* Nb2In2N (niobium indium nitride) (P6_3/mmc): DFT-r2SCAN density 8.15 g/cm^3, E_compound − E_competing phases 87 meV atom⁻¹, cohesive energy (E_coh) 5.03 eV/atom, Fermi-level density of states 0.54 per eV per atom